## Zr₅TiC₆ (C2/m)
DFT (r2SCAN) results
⟨d⟩ from the Ti site to its 6 NNs: 2.283 Å

## V2Ti2S5Se3 (Pm)
rev-vdW-DF2 results
⟨d⟩ from the Ti site to its 6 NNs: 2.460 Å

## titanium oxydifluoride (C2/c)
DFT (r2SCAN) results
⟨d⟩ from the Ti site to its 6 NNs: 1.918 Å

## TaWTiS6 (Cm)
r2SCAN+D3(BJ) results
⟨d⟩ from the Ti site to its 6 NNs: 2.435 Å

## ordered Hf₀.₅Ti₀.₅S₁.₅Se₀.₅ (Pm)
r2SCAN+D3(BJ) results
⟨d⟩ from the Ti site to its 6 NNs: 2.466 Å